First-principles data

ordered K₀.₅Rb₀.₅GdSeS in #10, 1 + 1 superlattice / MACE-MPA-0 (machine-learned potential) / E_form: -1.81 eV atom⁻¹
WBC in #10, 1 + 1 superlattice / PET-OMAD-S (machine-learned potential) / E_form: 0.01 eV atom⁻¹
SnAsSe₃, two-dimensional crystal / BEEF-vdW / density of states within about 0.2 eV of the Fermi energy: 0.606 states/eV per atom
InTlNb₆ in #115, 2 + 2 superlattice / SevenNet-0 (machine-learned potential) / E_form: 0.11 eV atom⁻¹
ScInAl2Sb4 in P3m1, 2 + 2 superlattice / r2SCAN / V/N: 29.1 Å³/atom
Al₃RuLa in #221 / N12 / density of states within about 0.4 eV of the Fermi energy: 0.467 states/eV per atom
ordered Zr₀.₅Ti₀.₅O₂ in #119, 1 + 1 superlattice / r2SCAN / V/N: 12.9 Å³/atom
Sr₂H₂O₂ClBr in #156 / TASK / electron effective mass m*: 0.45 m₀